Computed values

Within CCSD(T)//ωB97X-D3(BJ), gaseous IrFCl2 (name: dichlorofluoroiridium) (remark: not checked against measurements) is found to have a vertical IP of 10.11 eV, an EA_vert of 3.06 eV, an adiabatic electron affinity (EA_a) of 3.34 eV and a vertical detachment energy (VDE) of the anion of 3.52 eV.